Formula, Space group, Case, Functional, Remark, Result
zinc-blende gallium antimonide, -, "tin atom occupying a gallium lattice site (Sn_Ga), each chemical potential set to the energy per atom of the pure element", r2SCAN+rVV10 with HSE06 band edges, an unsure finite-size correction; not checked against measurements, formation energy with the Fermi level at midgap 0.78 eV; favoured charge state with the Fermi energy at the middle of the band gap 1 e
rhombohedral molybdenum disulfide, -, "carbon atom occupying a sulfur lattice site (C_S), at the 3a Wyckoff position, CN = 3 (Mo), d_avg = 2.40 Å, Δμ_i = 0 for all exchanged species, referenced to the pure elements", rev-vdW-DF2 with HSE06 band edges, not checked against measurements, formation energy with the Fermi level at midgap 3.77 eV; favoured charge state with the Fermi energy at the middle of the band gap 0.00 e
tungstenite (tungsten disulfide), P6₃/mmc, "aluminum at an interstitial site (Alᵢ), each chemical potential set to the energy per atom of the pure element", r2SCAN+rVV10 with HSE06 band edges, a lower state may be missing; not checked against measurements, formation energy with the Fermi level at midgap 2.09 eV; favoured charge state with the Fermi energy at the middle of the band gap 1 e
YAG (YAG), -, "tantalum atom occupying an aluminum lattice site (Ta_Al), at the 16a Wyckoff position, CN = 6 (O), d_avg = 1.92 Å, Δμ_i = 0 for all exchanged species, referenced to the pure elements", r2SCAN with HSE06 band edges, not checked against measurements, formation energy with the Fermi level at midgap 0.32 eV; favoured charge state with the Fermi energy at the middle of the band gap 2 e
magnesium aluminate spinel, Fd-3m, "beryllium atom occupying an aluminum lattice site (Be_Al), each chemical potential set to the energy per atom of the pure element", HSE06, a lower state may be missing; not checked against measurements, formation energy with the Fermi level at midgap 3.19 eV; favoured charge state with the Fermi energy at the middle of the band gap -1 e; E_form at the VBM (q = +1) 4.37 eV; E_form at the VBM (q = 0) 5.36 eV; E_form at the VBM (q = -1) 6.78 eV
ferroelectric orthorhombic hafnium oxide, -, "yttrium atom occupying a hafnium lattice site (Y_Hf), each chemical potential set to the energy per atom of the pure element", r2SCAN with HSE06 band edges, not checked against measurements, formation energy with the Fermi level at midgap 0.50 eV; favoured charge state with the Fermi energy at the middle of the band gap -1 e
3C-SiC, F-43m, "Re on C's site, with the pure elements as reservoirs", r2SCAN with HSE06 band edges, not converged with the cell's size; not checked against measurements, formation energy with the Fermi level at midgap 7.41 eV; favoured charge state with the Fermi energy at the middle of the band gap 1 e
zinc-blende indium phosphide, F-43m, "silicon atom occupying an indium lattice site (Si_In), each chemical potential set to the energy per atom of the pure element", rev-vdW-DF2 with HSE06 band edges, not checked against measurements, formation energy with the Fermi level at midgap 0.16 eV; favoured charge state with the Fermi energy at the middle of the band gap 1 e
α-As2Te3, C2/m, "Al on As's site, on the 4i site with 6 Te neighbours at a mean 2.88 Å, with the pure elements as reservoirs", HSE06, not checked against measurements, formation energy with the Fermi level at midgap -1.38 eV; favoured charge state with the Fermi energy at the middle of the band gap 0.00 e; E_form at the VBM (q = 0) -1.38 eV
diamond cubic Si, Fd-3m, "interstitial B, with the pure elements as reservoirs", HSE06, a lower state may be missing; the guest may have taken a host atom's site; not checked against measurements, formation energy with the Fermi level at midgap 3.62 eV; favoured charge state with the Fermi energy at the middle of the band gap 1 e; E_form at the VBM (q = +1) 3.05 eV
α-beryllium oxide, -, "cobalt atom occupying a beryllium lattice site (Co_Be), each chemical potential set to the energy per atom of the pure element", r2SCAN with HSE06 band edges, not checked against measurements, formation energy with the Fermi level at midgap 4.92 eV; favoured charge state with the Fermi energy at the middle of the band gap 0.00 e
zinc-blende aluminum phosphide, -, "germanium atom occupying a phosphorus lattice site (Ge_P), each chemical potential set to the energy per atom of the pure element", r2SCAN with HSE06 band edges, not checked against measurements, formation energy with the Fermi level at midgap 2.59 eV; favoured charge state with the Fermi energy at the middle of the band gap -1 e
romarchite (tin monoxide), -, "phosphorus atom occupying a tin lattice site (P_Sn), each chemical potential set to the energy per atom of the pure element", r2SCAN+rVV10 with HSE06 band edges, an unsure finite-size correction; not checked against measurements, formation energy with the Fermi level at midgap 0.94 eV; favoured charge state with the Fermi energy at the middle of the band gap 1 e
zinc-blende indium antimonide, -, "fluorine at an interstitial site (Fᵢ), each chemical potential set to the energy per atom of the pure element", HSE06, an unsure finite-size correction; a lower state may be missing; not checked against measurements, formation energy with the Fermi level at midgap -2.22 eV; favoured charge state with the Fermi energy at the middle of the band gap -1 e; E_form at the VBM (q = +1) -2.14 eV; E_form at the VBM (q = -1) -2.04 eV
triclinic ordered GeSe₀.₇₅S₀.₂₅, P-1, "arsenic at an interstitial site (Asᵢ), atomically ordered alloy, each species in equilibrium with its pure elemental phase", r2SCAN+rVV10 with HSE06 band edges, a lower state may be missing; not checked against measurements, formation energy with the Fermi level at midgap 1.32 eV; favoured charge state with the Fermi energy at the middle of the band gap -1 e
cubic boron nitride, F-43m, "arsenic atom occupying a nitrogen lattice site (As_N), each chemical potential set to the energy per atom of the pure element", r2SCAN with HSE06 band edges, not converged with the cell's size; not checked against measurements, formation energy with the Fermi level at midgap 10.04 eV; favoured charge state with the Fermi energy at the middle of the band gap 0.00 e
corundum (alumina), -, "ruthenium atom occupying an aluminum lattice site (Ru_Al), each chemical potential set to the energy per atom of the pure element", r2SCAN with HSE06 band edges, not checked against measurements, formation energy with the Fermi level at midgap 7.08 eV; favoured charge state with the Fermi energy at the middle of the band gap 0.00 e
beta-Ga2O3, C2/m, "Ce on Ga's site, on the 4i site with 6 O neighbours at a mean 2.00 Å, with the pure elements as reservoirs", HSE06, a hybrid suits this metal reservoir poorly; not checked against measurements, formation energy with the Fermi level at midgap -4.01 eV; favoured charge state with the Fermi energy at the middle of the band gap 1 e; E_form at the VBM (q = +1) -6.12 eV; E_form at the VBM (q = 0) -2.86 eV
2H-molybdenum diselenide, -, "indium atom occupying a molybdenum lattice site (In_Mo), each chemical potential set to the energy per atom of the pure element", r2SCAN+rVV10 with HSE06 band edges, not checked against measurements, formation energy with the Fermi level at midgap 4.07 eV; favoured charge state with the Fermi energy at the middle of the band gap -1 e
cuprite cuprous oxide, -, "silicon atom occupying an oxygen lattice site (Si_O), each chemical potential set to the energy per atom of the pure element", HSE06, not checked against measurements, formation energy with the Fermi level at midgap 4.56 eV; favoured charge state with the Fermi energy at the middle of the band gap -1 e; E_form at the VBM (q = +1) 4.04 eV; E_form at the VBM (q = 0) 4.65 eV; E_form at the VBM (q = -1) 5.58 eV; E_form at the VBM (q = -2) 7.14 eV
monoclinic ordered Sc₀.₁₂₅Al₀.₈₇₅N, Cm, "tungsten at an interstitial site (Wᵢ), atomically ordered alloy, each species in equilibrium with its pure elemental phase", HSE06, a lower state may be missing; a hybrid suits this metal reservoir poorly; not checked against measurements, formation energy with the Fermi level at midgap 8.20 eV; favoured charge state with the Fermi energy at the middle of the band gap 2 e; E_form at the VBM (q = +5) -1.79 eV; E_form at the VBM (q = +4) -0.93 eV; E_form at the VBM (q = +3) 0.58 eV; E_form at the VBM (q = +2) 2.82 eV
rutile tin dioxide, P4₂/mnm, "tantalum atom occupying a tin lattice site (Ta_Sn), each chemical potential set to the energy per atom of the pure element", HSE06, a hybrid suits this metal reservoir poorly; not checked against measurements, formation energy with the Fermi level at midgap -5.31 eV; favoured charge state with the Fermi energy at the middle of the band gap 1 e; E_form at the VBM (q = +1) -6.75 eV
cubic aluminum antimonide, F-43m, "tungsten at an interstitial site (Wᵢ), each chemical potential set to the energy per atom of the pure element", rev-vdW-DF2 with HSE06 band edges, a lower state may be missing; not checked against measurements, formation energy with the Fermi level at midgap 4.04 eV; favoured charge state with the Fermi energy at the middle of the band gap 0.00 e
sinoite (disilicon dinitride oxide), -, "titanium atom occupying a silicon lattice site (Ti_Si), each chemical potential set to the energy per atom of the pure element", r2SCAN with HSE06 band edges, not checked against measurements, formation energy with the Fermi level at midgap 0.12 eV; favoured charge state with the Fermi energy at the middle of the band gap 0.00 e
wurtzite aluminum nitride, P6₃mc, "lithium atom occupying an aluminum lattice site (Li_Al), each chemical potential set to the energy per atom of the pure element", rev-vdW-DF2 with HSE06 band edges, not checked against measurements, formation energy with the Fermi level at midgap 3.65 eV; favoured charge state with the Fermi energy at the middle of the band gap -2 e
rutile TiO2, P42/mnm, "Be on Ti's site, with the pure elements as reservoirs", r2SCAN with HSE06 band edges, not checked against measurements, formation energy with the Fermi level at midgap 4.75 eV; favoured charge state with the Fermi energy at the middle of the band gap -2 e
monoclinic ZrO2, P21/c, "interstitial Si, with the pure elements as reservoirs", r2SCAN with HSE06 band edges, a lower state may be missing; an unsure finite-size correction; not checked against measurements, formation energy with the Fermi level at midgap -0.28 eV; favoured charge state with the Fermi energy at the middle of the band gap 4 e
α-germanium selenide, -, "sodium atom occupying a germanium lattice site (Na_Ge), each chemical potential set to the energy per atom of the pure element", HSE06, not checked against measurements, formation energy with the Fermi level at midgap -1.61 eV; favoured charge state with the Fermi energy at the middle of the band gap -1 e; E_form at the VBM (q = -1) -0.93 eV
alpha-gallium nitride, -, "cobalt at an interstitial site (Coᵢ), each chemical potential set to the energy per atom of the pure element", rev-vdW-DF2 with HSE06 band edges, a lower state may be missing; not checked against measurements, formation energy with the Fermi level at midgap 4.66 eV; favoured charge state with the Fermi energy at the middle of the band gap 1 e
Si2CN4, Aea2, "interstitial Zn, with the pure elements as reservoirs", r2SCAN with HSE06 band edges, a lower state may be missing; not checked against measurements, formation energy with the Fermi level at midgap 2.57 eV; favoured charge state with the Fermi energy at the middle of the band gap 0.00 e
alpha-quartz silica, P3₂21, "boron at an interstitial site (Bᵢ), each chemical potential set to the energy per atom of the pure element", r2SCAN with HSE06 band edges, a lower state may be missing; not checked against measurements, formation energy with the Fermi level at midgap 3.51 eV; favoured charge state with the Fermi energy at the middle of the band gap 1 e
Ta3N5, Cmcm, "Al on Ta's site, on the 8f site with 6 N neighbours at a mean 2.09 Å, with the pure elements as reservoirs", rev-vdW-DF2 with HSE06 band edges, not checked against measurements, formation energy with the Fermi level at midgap 2.27 eV; favoured charge state with the Fermi energy at the middle of the band gap -2 e